compound & symmetry & system & theory & remark & result \\
\hline
pristine W(110) & - & bis(tert-butylimido)bis(dimethylamido)molybdenum adsorbed on a full inhibitor layer of bis(dimethylamino)dimethylsilane (bound by SiMe2(NMe2)2 → SiC4H12N* + C2H6N*; 1.3 per nm²), 1.48 nm² supercell & r2SCAN+rVV10 & - & shortest distance from the molecule's H to an inhibitor's H 2.11 Å; height of the precursor's Mo above the undisturbed layer's top heavy atom 3.9 Å; net Bader charge of the adsorbed molecule 0.00 e \\
beta-Ga$_{2}$O$_{3}$ & #12 & (C$_{\mathrm{O}}$ + Zn$_{\mathrm{Ga}}$) complex, charge +3, at a 4-fold site of Ga and a 3-fold site of O, C1 symmetry, local vibrational mode: the highest of 3, mainly a stretch of O-C & HSE06 at r2SCAN's lattice & its lab check passed, but had no case like this & harmonic wavenumber 1542 cm-1 \\
the reaction CH3N(CH2)CH2* → CH3N(CH)CH2* + H* on Ni(111) & - & - & rev-vdW-DF2 & this method missed its lab check & activation barrier from the adsorbed reactant 0.53 eV \\
buckled-dimer Si$_{0.5}$Ge$_{0.5}$(100)p(2×2) surface without adsorbates & - & O atom (bonded to C, and to Si of the surface) of intact adsorbed acetic acid, adsorption density 0.82 nm⁻² & HSE06 ΔSCF on r2SCAN+rVV10 geometries & one random arrangement of the alloy; less sure, as electrons probably drifted into a level that the hole pulls down & core-level O 1s binding energy (from the vacuum level of the adsorbate-free surface, calibrated to one measured line) 538.73 eV \\
diamond cubic Si & #227 & (Vac$_{\mathrm{Si}}$ + H$_{\mathrm{i}}$) complex, ground-state structure at each charge state q & HSE06 hybrid DFT & the spin is unsure; a charge isn't stable at this strain & change in formation energy at -2% biaxial strain in the (001) plane in the most favourable orientation (charge -1, Fermi level at the valence band top) -332 meV \\
gas-phase reaction In(iBu)3 → InH(iBu)2 + Me2C=CH2 & - & - & transition-state theory on CCSD(T)//PBE0-D3(BJ) & not checked against measurements & log10 of the high-pressure rate constant in s⁻¹ (200 °C) -1.8; log10 of the high-pressure rate constant in s⁻¹ (300 °C) 0.8; log10 of the high-pressure rate constant in s⁻¹ (400 °C) 2.6 \\
reactant complex of the gas-phase reaction Zr(N(CH3)2)4 + Si(OH)(NH2)3 → Zr(OSi(NH2)3)(N(CH3)2)3 + HN(CH3)2 & - & singlet; second reactant: a molecular model of a silanol on nitride; surface modeled: silicon nitride & ωB97X-D3(BJ) & - & Zr-N distance (bond that the reaction breaks) 2.09 Å; Zr-N Mayer bond order (bond that the reaction breaks) 0.78; H-O distance (bond that the reaction breaks) 0.99 Å; H-O Mayer bond order (bond that the reaction breaks) 0.88; Zr-O distance (bond that the reaction forms) 3.85 Å; Zr-O Mayer bond order (bond that the reaction forms) 0.00 \\
H elimination from cyclo[CH$_{2}$CH$_{2}$CHCHCH]* to give CpH* and H* on the N/Ti-terminated (100) facet of TiN & - & - & harmonic transition-state theory on optB88-vdW//rev-vdW-DF2 & the same calculation in rev-vdW-DF2 missed its lab check on barriers & log10 of the forward rate constant in s⁻¹ (200 °C) 2.3; log10 of the forward rate constant in s⁻¹ (300 °C) 4.2; log10 of the forward rate constant in s⁻¹ (400 °C) 5.7; log10 of the backward rate constant in s⁻¹ (300 °C, per site at unit coverages) 9.5 \\